{"formula": "a-InGaZnO4 model prepared by cooling at 270 K/ps", "case": "O atom (neighbours Zn at 1.84 Å (which has 3 O), In at 2.09 Å (6 O), In at 2.11 Å (6 O); 3.0 Å from the defect) at an O vacancy (charge 0; the missing O was bonded to 1 In, 1 Ga and 2 Zn; nearest metals Ga at 1.7 Å, In at 1.8 Å, Zn at 2.5 Å, Zn at 2.6 Å and Ga at 3.4 Å), 1 eV broadening applied, energy calibrant: measured ZnO peak", "xc": "r2SCAN with half a core hole", "remark": "not checked against measurements; a learned potential made the glass", "O K-edge absorption cross section at the 1st of 3 peaks [Mb]": 1.03, "oxygen K-edge photoabsorption cross section at peak 2 of 3 [Mb]": 0.80, "O K-edge XAS peak height (absolute cross section, 3rd of 3 peaks) [Mb]": 0.80}
{"formula": "amorphous InGaZnO_x (In/Ga/Zn molar ratio 2/1/1)", "case": "O atom (neighbours Ga at 1.85 Å (which has 5 O), In at 2.08 Å (6 O), In at 2.13 Å (6 O)), pristine, quenched model 2, 1 eV broadening, energies calibrated against the measured ZnO peak", "xc": "r2SCAN with a full core hole", "remark": "not checked against measurements; a learned potential made the glass", "O K-edge absorption cross section at the 1st of 3 peaks [Mb]": 1.10, "oxygen K-edge photoabsorption cross section at peak 2 of 3 [Mb]": 0.79, "O K-edge XAS peak height (absolute cross section, 3rd of 3 peaks) [Mb]": 0.81}
{"formula": "non-crystalline In-Ga oxide of metal composition In:Ga = 3:1", "case": "mean spectrum of 8 random O atoms, pristine, quenched model 1, 1 eV broadening, energies calibrated against the measured ZnO peak", "xc": "r2SCAN with a full core hole", "remark": "not checked against measurements; a learned potential made the glass", "O K-edge absorption cross section at the 1st of 2 peaks [Mb]": 0.98, "oxygen K-edge photoabsorption cross section at peak 2 of 2 [Mb]": 0.76}
{"formula": "amorphous InGaZnO_x (In/Ga/Zn molar ratio 1/1/2)", "case": "O atom (neighbours Ga at 1.84 Å (which has 5 O), Zn at 1.91 Å (4 O), Zn at 1.97 Å (4 O)), pristine, quenched model 3, 1 eV broadening, energies calibrated against the measured ZnO peak", "xc": "r2SCAN with a full core hole", "remark": "not checked against measurements; a learned potential made the glass", "O K-edge absorption cross section at the 1st of 2 peaks [Mb]": 1.19, "oxygen K-edge photoabsorption cross section at peak 2 of 2 [Mb]": 0.73}
{"formula": "amorphous InGaZnO_x (In/Ga/Zn molar ratio 5/1/6)", "case": "O atom (neighbours Zn at 2.02 Å (which has 4 O), In at 2.14 Å (5 O), Zn at 2.24 Å (5 O), In at 2.36 Å (6 O)), pristine, quenched model 4, 1 eV broadening, energies calibrated against the measured ZnO peak", "xc": "r2SCAN with half a core hole", "remark": "not checked against measurements; a learned potential made the glass", "O K-edge absorption cross section at the 1st of 2 peaks [Mb]": 1.13, "oxygen K-edge photoabsorption cross section at peak 2 of 2 [Mb]": 0.91}
{"formula": "non-crystalline In-Ga oxide of metal composition In:Ga = 1:1", "case": "O atom (neighbours Ga at 1.86 Å (which has 5 O), In at 2.05 Å (5 O), In at 2.24 Å (6 O)), pristine, quenched model 3, 1 eV broadening, energies calibrated against the measured ZnO peak", "xc": "r2SCAN with half a core hole", "remark": "not checked against measurements; a learned potential made the glass", "O K-edge absorption cross section at the 1st of 4 peaks [Mb]": 0.83, "oxygen K-edge photoabsorption cross section at peak 2 of 4 [Mb]": 1.14, "O K-edge XAS peak height (absolute cross section, 3rd of 4 peaks) [Mb]": 0.97, "peak absorption cross section σ_peak at the oxygen K edge (4th peak out of 4) [Mb]": 0.52}
{"formula": "amorphous In-Ga-Zn oxide (In:Ga:Zn = 2:2:1)", "case": "O atom (neighbours Ga at 1.87 Å (which has 4 O), Ga at 1.88 Å (4 O), Zn at 2.10 Å (5 O)), defect-free, quenched sample 2, 1 eV broadening, energy scale calibrated to ZnO's measured peak", "xc": "r2SCAN with a full core hole", "remark": "not checked against measurements; a learned potential made the glass", "O K-edge absorption cross section at the 1st of 2 peaks [Mb]": 1.22, "oxygen K-edge photoabsorption cross section at peak 2 of 2 [Mb]": 0.95}
{"formula": "amorphous InGaZnO_x (In/Ga/Zn molar ratio 3/1/2)", "case": "O atom (neighbours Ga at 1.86 Å (which has 5 O), Zn at 1.98 Å (4 O), Zn at 2.16 Å (5 O), In at 2.21 Å (5 O)), pristine, quenched model 2, 1 eV broadening, energies calibrated against the measured ZnO peak", "xc": "r2SCAN with half a core hole", "remark": "not checked against measurements; a learned potential made the glass", "O K-edge absorption cross section at the 1st of 3 peaks [Mb]": 1.29, "oxygen K-edge photoabsorption cross section at peak 2 of 3 [Mb]": 0.84, "O K-edge XAS peak height (absolute cross section, 3rd of 3 peaks) [Mb]": 0.93}
{"formula": "amorphous InGaZnO_x (In/Ga/Zn molar ratio 10/1/1)", "case": "O atom (neighbours In at 2.15 Å (which has 3 O), In at 2.17 Å (5 O), In at 2.19 Å (5 O), In at 2.37 Å (6 O); 2.45 Å from the defect) at an O vacancy (charge 0; the missing O was bonded to 3 In; nearest metals In at 1.5 Å, In at 1.9 Å, In at 2.6 Å, In at 3.0 Å and In at 3.5 Å), 1 eV broadening applied, energy calibrant: measured ZnO peak", "xc": "r2SCAN with half a core hole", "remark": "not checked against measurements; a learned potential made the glass", "O K-edge absorption cross section at the 1st of 4 peaks [Mb]": 1.16, "oxygen K-edge photoabsorption cross section at peak 2 of 4 [Mb]": 0.99, "O K-edge XAS peak height (absolute cross section, 3rd of 4 peaks) [Mb]": 0.82, "peak absorption cross section σ_peak at the oxygen K edge (4th peak out of 4) [Mb]": 0.43}
{"formula": "amorphous-phase Ga2O3", "case": "O atom (of a hydroxyl; neighbours Ga at 1.85 Å (which has 4 O), Ga at 1.94 Å (5 O); H at 1.008 Å; 1.01 Å from the defect) at interstitial H (charge +1; as a hydroxyl; nearest metals Ga at 2.2 Å, Ga at 2.3 Å, Ga at 2.6 Å, Ga at 2.9 Å and Ga at 2.9 Å), 1 eV broadening applied, energy calibrant: measured ZnO peak", "xc": "r2SCAN with a full core hole", "remark": "not checked against measurements; a learned potential made the glass; includes a lasting rearrangement of the glass", "O K-edge peak absorption cross section (single peak) [Mb]": 1.38}
{"formula": "amorphous In-Ga-Zn oxide (In:Ga:Zn = 3:1:1)", "case": "O atom (neighbours Ga at 1.82 Å (which has 5 O), Zn at 1.93 Å (4 O), In at 2.11 Å (5 O); 2.78 Å from the defect) at an O vacancy (charge +2; the missing O was bonded to 2 In and 1 Zn; nearest metals In at 2.6 Å, In at 2.6 Å, Zn at 2.9 Å, Ga at 3.1 Å and In at 3.5 Å), 1 eV broadening, energy scale calibrated to ZnO's measured peak", "xc": "r2SCAN with a full core hole", "remark": "not checked against measurements; a learned potential made the glass; includes a lasting rearrangement of the glass", "O K-edge absorption cross section at the 1st of 3 peaks [Mb]": 0.80, "oxygen K-edge photoabsorption cross section at peak 2 of 3 [Mb]": 0.96, "O K-edge XAS peak height (absolute cross section, 3rd of 3 peaks) [Mb]": 0.52}
{"formula": "amorphous InGaZnO_x (In/Ga/Zn molar ratio 5/1/3)", "case": "O atom (neighbours Zn at 1.91 Å (which has 4 O), Zn at 2.00 Å (4 O), Zn at 2.03 Å (5 O), In at 2.12 Å (5 O)), pristine, quenched model 1, 1 eV broadening, energies calibrated against the measured ZnO peak", "xc": "LAK with a full core hole on r2SCAN geometries", "remark": "not checked against measurements; a learned potential made the glass", "O K-edge absorption cross section at the 1st of 2 peaks [Mb]": 1.00, "oxygen K-edge photoabsorption cross section at peak 2 of 2 [Mb]": 0.49}
{"formula": "amorphous InGaZnO_x (In/Ga/Zn molar ratio 2/1/2)", "case": "O atom (neighbours In at 2.13 Å (which has 5 O), In at 2.20 Å (6 O), In at 2.22 Å (5 O), In at 2.52 Å (6 O); 2.34 Å from the defect) at an O vacancy (charge +2; the missing O was bonded to 3 In and 1 Zn; nearest metals In at 2.1 Å, Zn at 2.1 Å, In at 2.3 Å, In at 2.7 Å and In at 3.3 Å), 1 eV broadening applied, energy calibrant: measured ZnO peak", "xc": "LAK with a full core hole on r2SCAN geometries", "remark": "not checked against measurements; a learned potential made the glass", "O K-edge absorption cross section at the 1st of 4 peaks [Mb]": 0.94, "oxygen K-edge photoabsorption cross section at peak 2 of 4 [Mb]": 0.61, "O K-edge XAS peak height (absolute cross section, 3rd of 4 peaks) [Mb]": 0.80, "peak absorption cross section σ_peak at the oxygen K edge (4th peak out of 4) [Mb]": 0.37}
{"formula": "non-crystalline In-Zn oxide of metal composition In:Zn = 1:1", "case": "O atom (neighbours Zn at 2.16 Å (which has 4 O), Zn at 2.27 Å (4 O), In at 2.30 Å (5 O), In at 2.35 Å (6 O), In at 2.40 Å (6 O)), pristine, quenched model 4, 1 eV broadening, energies calibrated against the measured ZnO peak", "xc": "LAK with a full core hole on r2SCAN geometries", "remark": "not checked against measurements; a learned potential made the glass", "O K-edge absorption cross section at the 1st of 2 peaks [Mb]": 0.83, "oxygen K-edge photoabsorption cross section at peak 2 of 2 [Mb]": 1.18}
{"formula": "non-crystalline In-Zn oxide of metal composition In:Zn = 1:3", "case": "O atom (neighbours Zn at 1.94 Å (which has 4 O), Zn at 1.96 Å (4 O), Zn at 1.99 Å (5 O), Zn at 2.32 Å (5 O)), pristine, quenched model 4, 1 eV broadening, energies calibrated against the measured ZnO peak", "xc": "r2SCAN with a full core hole", "remark": "not checked against measurements; a learned potential made the glass", "O K-edge absorption cross section at the 1st of 3 peaks [Mb]": 1.10, "oxygen K-edge photoabsorption cross section at peak 2 of 3 [Mb]": 0.64, "O K-edge XAS peak height (absolute cross section, 3rd of 3 peaks) [Mb]": 0.64}
{"formula": "amorphous InGaZnO_x (In/Ga/Zn molar ratio 1/3/6)", "case": "O atom (neighbours Zn at 1.92 Å (which has 4 O), Zn at 1.94 Å (5 O), In at 2.08 Å (5 O)), pristine, quenched model 2, 1 eV broadening, energies calibrated against the measured ZnO peak", "xc": "r2SCAN with half a core hole", "remark": "not checked against measurements; a learned potential made the glass", "O K-edge peak absorption cross section (single peak) [Mb]": 1.21}
{"formula": "amorphous InGaZnO_x (In/Ga/Zn molar ratio 1/3/2)", "case": "O atom (neighbours Ga at 1.83 Å (which has 4 O), Ga at 1.83 Å (5 O), Zn at 1.89 Å (4 O)), pristine, quenched model 4, 1 eV broadening, energies calibrated against the measured ZnO peak", "xc": "r2SCAN with a full core hole", "remark": "not checked against measurements; a learned potential made the glass", "O K-edge absorption cross section at the 1st of 2 peaks [Mb]": 1.45, "oxygen K-edge photoabsorption cross section at peak 2 of 2 [Mb]": 0.68}
{"formula": "amorphous InGaZnO_x (In/Ga/Zn molar ratio 4/1/1)", "case": "O atom (neighbours Ga at 1.89 Å (which has 4 O), Zn at 2.08 Å (4 O), In at 2.14 Å (6 O), In at 2.40 Å (6 O)), pristine, quenched model 3, 1 eV broadening, energies calibrated against the measured ZnO peak", "xc": "LAK with a full core hole on r2SCAN geometries", "remark": "not checked against measurements; a learned potential made the glass", "O K-edge absorption cross section at the 1st of 2 peaks [Mb]": 1.48, "oxygen K-edge photoabsorption cross section at peak 2 of 2 [Mb]": 0.50}